Simulation summary

We ran r2SCAN+rVV10 on Cs2Al4Sb3Te2I in P-4m2 and found that its D_calc is 4.53 g/cm^3, its energy relative to the most stable decomposition products is 24 meV per atom and its cohesive energy of the solid is 3.34 eV/atom.